Computed values

Ag3PdZn2Si4 [C2] was studied in DFT-r2SCAN, where its average bond length from Pd to its 9 closest atoms equals 2.626 angstrom and its average bond length from Ag to its 9 closest atoms equals 2.718 angstrom.

Sr2Ca3IrPd [P-1] was studied in DFT-r2SCAN, where its average bond length from Pd to its 9 closest atoms equals 3.252 angstrom.